DFT results

alpha-sodium tetrahydroborate (F-43m)
functional: GGA-PBE
calculated least direct gap: 6.58 eV

Sm3FeO6 (Cmc2_1)
functional: r²SCAN+U
remark: 4f moments left out
magnetic moment: 0.50 μB/atom

LiFe2F6 (P4_2/mnm)
functional: r²SCAN+rVV10
largest atomic moment: 3.74 μB
magnetisation: 0.00 T
lead of parallel spins over the best other order: -51 meV per magnetic atom

Fe2RhB (Cmcm)
functional: r²SCAN
volume: 11.0 Å³/atom

barium manganese arsenide (BaMn2As2) (I4/mmm)
functional: HSE
formation energy: -0.99 eV/atom

MnPdZn (I4mm)
functional: r²SCAN
density: 8.67 g/cm³
cohesive energy: 3.34 eV/atom
states at Fermi level: 0.291 per eV per atom

Ta4PdSi (P4/mcc)
functional: r²SCAN
formation energy: -0.34 eV/atom

BaSr2Au2Sb2 (Immm)
functional: GGA-PBE
magnetic moment: 0.00 μB/atom

Ta3Ir2Be7 (R-3m)
functional: GGA-PBE
volume: 12.0 Å³/atom

gold cyanide (AuCN) (P6mm)
functional: HSE
calculated least direct gap: 2.34 eV

CrV2N3 (R-3m), ISPIN = 1
functional: GGA-PBE
volume: 8.4 Å³/atom

Os3As2P4 (P2/m)
functional: r²SCAN
formation energy: -0.49 eV/atom

Eu2TiO5 (P21/m)
functional: r²SCAN
largest atomic moment: 5.99 μB
magnetisation: 1.25 T
lead of parallel spins over the best other order: 2 meV per magnetic atom

NiAs-type titanium monoselenide
functional: GGA-PBE
formation energy: -1.09 eV/atom
experiment: TiSe (phase not stated): formation enthalpy = -222 kJ/mol (298.15 K, provisional value, uncertainty 42 kJ/mol, phase homogeneity range uncertain, calorimetry)

LiRhCd2 (Fm-3m)
functional: r²SCAN
density: 8.41 g/cm³
cohesive energy: 2.58 eV/atom
states at Fermi level: 0.33 per eV per atom

HfMnRh2 (P4/mmm)
functional: r²SCAN
magnetic moment: 1.19 μB/atom